{"formula": "amorphous In-Ga-Zn oxide (In:Ga:Zn = 2:2:1)", "case": "O atom (bonded to 1 In, 1 Ga and 1 Zn at 1.83 to 2.07 Å), defect-free, quenched sample 7", "xc": "HSE06 on r2SCAN geometries", "remark": "such values missed their lab check; a learned potential made the glass", "quadrupole coupling C_Q of ¹⁷O [MHz]": 4.49}
{"formula": "O vacancy near the interface of amorphous Al₂O₃ on cubic bixbyite In₂O₃(001)", "case": "4.7 Å into the bixbyite In2O3 from interface 1, total charge 0, reaction: the O vacancy + H2 → 2 H on its cations", "xc": "HSE06 + transition-state theory with a kT/h prefactor", "remark": "one path at one site in one model; an end point may not be fully relaxed; not checked against measurements", "log10 of the zero-point-corrected reverse rate per second (at 125 °C)": -3.8, "log10 of the zero-point-corrected reverse rate per second (at 400 °C)": 3.2}
{"formula": "TiF₃ on Si-precovered (8.8 nm⁻²), Si-terminated C54-TiSi₂(111)", "case": "A = 1.36 nm²", "xc": "r2SCAN+rVV10//rev-vdW-DF2", "remark": "the same calculation in rev-vdW-DF2 missed its lab check on clean surfaces", "adsorption energy (negative if bound) [eV]": -1.68, "change in adsorption energy from the clean surface (positive if weaker) [eV]": 0.10}
{"formula": "LaIrSi", "sg": "P213", "case": "r2SCAN structure", "xc": "r2SCAN + Boltzmann transport with a constant mean free path", "remark": "not checked against measurements", "transverse orbital magnetoresistance Δρ/ρ (averaged over three axes, with field times mean free path at 100 T nm) [%]": 0.79, "transverse orbital magnetoresistance Δρ/ρ (averaged over three axes, with field times mean free path at 1000 T nm) [%]": 38, "longitudinal orbital magnetoresistance Δρ/ρ (averaged over three axes, with field times mean free path at 100 T nm) [%]": 0.35, "longitudinal orbital magnetoresistance Δρ/ρ (averaged over three axes, with field times mean free path at 1000 T nm) [%]": 8.9}
{"formula": "cation-terminated In₀.₅Ga₀.₅As(001)/Al₂O₃ heterostructure", "case": "Al atom (bonded to 4 O at 1.73 to 1.96 Å; 2.2 Å from the defect's centre; 1.7 Å into the amorphous Al2O3 from the interface) at an O vacancy (charge +2; 3.3 Å into the amorphous Al2O3 from the interface) in a stack", "xc": "PBEsol ΔSCF on HSE06 geometries", "remark": "atoms' shifts narrowly missed their lab check; one small model of the interface; the alloy is an ordered stand-in; the frozen core made Al's shifts 12% off in test molecules", "core-level Al 2p binding-energy shift (relative to the mean line inside the amorphous Al2O3 without the defect) [eV]": 1.09, "initial-state part of the Al 2p shift (relative to the mean line inside the amorphous Al2O3 without the defect) [eV]": 1.43, "final-state (screening) part of the Al 2p shift (relative to the mean line inside the amorphous Al2O3 without the defect) [eV]": -0.34}
{"formula": "fluorinated monoclinic HfO2(-111), with 18.3 F per nm²", "case": "reaction Hf* + 4 F* + C2H6(g) → Hf vacancy + HfF3(C2H5)(g) + HF(g) at a top Hf atom (originally bonded to already come out onto the surface, 6.3 Å from its site, and has 6 F), in a rebuilt form of the surface, 1.31 nm² cell", "xc": "r2SCAN+rVV10", "remark": "this method missed its lab check on which materials etch; the surface has many rebuilt forms, and lower ones may exist; the surface is metastable, as it has a lower form", "overall reaction energy per atom removed [eV]": 5.20}
{"formula": "a shorted capacitor of tetragonal (P4mm) BaTiO3 (001) between RuO2-ended SrRuO3(001) electrodes", "case": "17 cation planes thick, ending in BaO, cubic perovskite SrRuO3 strained to fit the film, abrupt single-domain model, with La in place of all the outermost cations at its top interface, polarized away from the top interface", "xc": "r2SCAN+rVV10", "remark": "the same calculation in HSE06 missed its lab check; sensitive to spin; a band edge is near the Fermi level in r2SCAN+rVV10, so carriers may spill into the film", "electron barrier (interface that the polarization points away from) [eV]": 0.38, "electron barrier (interface that the polarization points toward) [eV]": 0.15, "hole barrier (interface that the polarization points away from) [eV]": 1.85, "hole barrier (interface that the polarization points toward) [eV]": 2.07}
{"formula": "an O vacancy near the interface of Al2O3 on Al0.25Ga0.75N(0001)", "case": "4.7 Å into the amorphous Al2O3 from interface 2, the N face, (000-1), of Al0.25Ga0.75N against Al2O3, at a site bonded to 3 Al, Fermi level at the VBM of Al0.25Ga0.75N, against O2 molecules", "xc": "HISS", "remark": "one site in one model; not checked against measurements", "formation energy (charge +1) [eV]": 3.16, "formation energy (charge 0) [eV]": 6.71}
{"formula": "gas-phase ion-pair formation e⁻ + RuCp2 → RuCp⁺ + Cp⁻ + e⁻", "xc": "PBE0-D3(BJ)//ωB97X-D3(BJ)", "remark": "not checked against measurements", "thermochemical threshold energy at 0 K [eV]": 9.85}
{"formula": "reaction Ir(acac)3* + H* → Ir(acac)2* + Hacac* on Ir(211)", "case": "Hacac: acetylacetone (enol), acac: acetylacetonate", "xc": "optB88-vdW//rev-vdW-DF2", "remark": "this method puts whole depositions too far uphill", "reaction energy (each species adsorbed separately) [eV]": -2.45}
{"formula": "wurtzite GaN with Sc on 50% of the cation sites, with the dopants confined to every second basal plane", "case": "stress-free, Ga24Sc24N48 cell, single domain", "xc": "r²SCAN", "remark": "the same calculation in r2SCAN+rVV10 missed its lab check", "piezoelectric constant d33 [pm/V]": 12.9, "piezoelectric constant d31 [pm/V]": -4.9, "piezoelectric constant d15 [pm/V]": -4.8, "piezoelectric constant d33,f of a clamped film (along c) [pm/V]": 7.25}
{"formula": "2×1-reconstructed Si₀.₅Ge₀.₅(100) surface, one Cl per dimer atom", "case": "etch step (*Ge)GeCl3 + *Ge-Cl → *Ge + *Ge + GeCl4(g) (GeCl4 leaving, with a neighbour's Cl; once the site has reacted with 2 Cl2), one Ge at the site coordinated before the step to Cl at 2.24 Å and Si at 2.38, 2.38 and 2.43 Å, 1.22 nm² simulation cell", "xc": "RPBE//r2SCAN+rVV10", "remark": "r2SCAN+rVV10 missed its lab check on barriers; a lower path may exist; includes the strain of a crowded layer; one random arrangement of the alloy", "activation barrier (from an intermediate) [eV]": 0.19, "reverse barrier (from the adsorbed products) [eV]": 1.65}